Formula & Case & Theory & Remark & Gibbs energy of the reactant complex relative to the separated reactants (25 °C) [kJ/mol] & Gibbs energy of the first transition state relative to the separated reactants (Si-O forms, 25 °C) [kJ/mol] & Gibbs energy of the first intermediate relative to the separated reactants (adduct, 25 °C) [kJ/mol] & Gibbs energy of the second transition state relative to the separated reactants (2 H transfers, 25 °C) [kJ/mol] & Gibbs energy of the second intermediate relative to the separated reactants (adduct, 25 °C) [kJ/mol] & Gibbs energy of the third transition state relative to the separated reactants (H transfer, 25 °C) [kJ/mol] \\
\hline
aluminum silicate model compound SiF3-OAl(OH)2(H2O) undergoing Si–O cleavage by OH⁻ in aqueous medium & 3 additional explicit water molecules, 1 M etchant, associative mechanism & LC-ωPBE-D3(BJ)/SMD//B3LYP-D4 & this method missed its lab check; includes the metal's uptake of water; the metal may hold too few waters; forms with a further bridge, which can be much lower, were left out & -67.7 & -52.1 & -61.3 & -49.6 & -69.2 & -61.2 \\